Calculated properties

Task: estimate the r2SCAN+rVV10 result for a 2-atom Pt nanocluster on β-Si3N4(10-10) whose surface holds 4.5 NH2 and 4.5 NH per nm² (lowest-energy isomer identified, without surface reaction) (remark: this method missed its lab check; may include a change of the surface itself; a lower flat form between the capping groups may have been missed).
Answer: formation energy per atom with respect to bulk metal 2.70 eV and cohesive energy per atom of the adsorbed cluster, including its bonding to the surface, vs. free atoms (positive = bound) 3.41 eV

Task: estimate the rev-vdW-DF2 result for Pd_2 on Si(111):CH3, one CH3 per outermost Si atom (lowest-energy isomer identified, without surface reaction) (remark: the same calculation in r2SCAN+rVV10 missed its lab check; an atom lies within the surface; the lowest form lies wholly beneath the top layer; a much lower form may have been missed; rests on an intact structure that is metastable against reacting with the surface; a lower structure may have been missed; the heaped form may be barely stable, or a saddle; the flat form isn't level).
Answer: formation energy per atom with respect to bulk metal 0.91 eV and cohesive energy per atom of the adsorbed cluster, including its bonding to the surface, vs. free atoms (positive = bound) 3.11 eV

Q: What does r2SCAN+rVV10 give for a 6-atom Co cluster on bare RuAl(110) (lowest form found, unreacted with the surface) (remark: this method missed its lab check; the program warned about an electronic state; the slab's magnetism may be an artefact; a cluster changed between flat and heaped in this method; the reference is hcp Co, though this method puts fcc lower)?
A: The formation energy per atom with respect to bulk metal is 0.52 eV.